First-principles data

With r2SCAN+rVV10, we obtain for I$_{2}$TeY$_{2}$ (No. 164) a ρ of 5.45 g cm⁻³, a crystal binding energy relative to isolated atoms of 4.33 eV atom⁻¹ and a DOS at the Fermi level of 0.45 per eV per atom.

With r2SCAN+rVV10, we obtain for AcCu$_{2}$Si$_{2}$ (No. 139) a ρ of 7.59 g cm⁻³, an E$_{hull}$ (compound itself excluded from the hull) of -28 meV per atom, a crystal binding energy relative to isolated atoms of 4.88 eV atom⁻¹ and a DOS at the Fermi level of 0.29 per eV per atom.

Calculations on Cl$_{3}$CsLi$_{2}$ (No. 44) with r2SCAN meta-GGA yield a ρ of 2.75 g cm⁻³, an E$_{hull}$ (compound itself excluded from the hull) of 6 meV per atom and a crystal binding energy relative to isolated atoms of 3.43 eV atom⁻¹.

With r2SCAN meta-GGA, we obtain for KO$_{10}$Pb$_{2}$Ta$_{3}$ (No. 123) a ρ of 8.12 g cm⁻³, an E$_{hull}$ (compound itself excluded from the hull) of 60 meV per atom and a crystal binding energy relative to isolated atoms of 6.27 eV atom⁻¹.

Calculations on NaAu2Si2 (I4/mmm) with r2SCAN meta-GGA yield a ρ of 8.43 g cm⁻³, an E$_{hull}$ (compound itself excluded from the hull) of 75 meV per atom, a crystal binding energy relative to isolated atoms of 3.60 eV atom⁻¹ and a DOS at the Fermi level of 0.34 per eV per atom.

With r2SCAN meta-GGA, we obtain for Tl$_{9}$Tm (No. 123) a ρ of 11.38 g cm⁻³ and a DOS at the Fermi level of 0.581 per eV per atom.

Calculations on ordered Ge$_{0.2}$Si$_{0.8}$C (No. 82) with r2SCAN meta-GGA yield a ρ of 3.83 g cm⁻³, an E$_{hull}$ (compound itself excluded from the hull) of 75 meV per atom and a crystal binding energy relative to isolated atoms of 6.23 eV atom⁻¹.

With r2SCAN meta-GGA, we obtain for NaVO2(OH)2 (Fdd2) a ρ of 2.64 g cm⁻³, an E$_{hull}$ (compound itself excluded from the hull) of 40 meV per atom and a crystal binding energy relative to isolated atoms of 4.64 eV atom⁻¹.

With r2SCAN+rVV10, we obtain for AlClSe (No. 62) a ρ of 3.04 g cm⁻³ and a crystal binding energy relative to isolated atoms of 3.96 eV atom⁻¹. As measured, AlClSe (monoclinic, P21/m) has a density of 2.43 g/cm³.

Calculations on GeTe$_{2}$Zr$_{2}$ (No. 166) with r2SCAN+rVV10 yield a ρ of 6.51 g cm⁻³, an E$_{hull}$ (compound itself excluded from the hull) of 24 meV per atom, a crystal binding energy relative to isolated atoms of 5.19 eV atom⁻¹ and a DOS at the Fermi level of 0.27 per eV per atom.

Calculations on NbGeAs (P4/nmm) with r2SCAN meta-GGA yield a ρ of 7.82 g cm⁻³, a crystal binding energy relative to isolated atoms of 4.90 eV atom⁻¹ and a DOS at the Fermi level of 0.309 per eV per atom.

With r2SCAN+rVV10, we obtain for beta-INZr a ρ of 6.10 g cm⁻³, an E$_{hull}$ (compound itself excluded from the hull) of 14 meV per atom and a crystal binding energy relative to isolated atoms of 5.73 eV atom⁻¹. In the lab, INZr (FeOCl type, Pmmn) shows a density of 5.31 g/cm³ (X-ray density, X-ray powder diffraction).